DFT results

1. CCHCHC(CH)CHC* + O* → CCHCHC(C)CHC* + OH* step on the (0001) surface of Ru: harmonic transition-state theory on optB88-vdW//rev-vdW-DF2 (remark: the same calculation in rev-vdW-DF2 missed its lab check on barriers) log10 k$_{fwd}$ (s⁻¹ per site, unit coverages) at 200 °C -2.6, log10 k$_{fwd}$ (s⁻¹ per site, unit coverages) at 300 °C 0.2, log10 k$_{fwd}$ (s⁻¹ per site, unit coverages) at 400 °C 2.1, 300 °C reverse rate constant per site at unit coverages, log10(k/s⁻¹) 4.3
2. surface reaction Al(CH$_3$)F$_2$_ads → Al(CH$_3$)F_ads + F_ads on single-crystal Mo(110): harmonic transition-state theory on r2SCAN+rVV10//rev-vdW-DF2 (remark: the same calculation in rev-vdW-DF2 missed its lab check on barriers) log10 of the forward rate coefficient in s⁻¹ at 200 °C 7.1, log10 of the forward rate coefficient in s⁻¹ at 300 °C 8.2, log10 of the forward rate coefficient in s⁻¹ at 400 °C 8.9, 300 °C reverse rate constant per site at unit coverages, log10(k/s⁻¹) 11.7, base-10 logarithm of the reactive sticking coefficient at 300 °C 0.0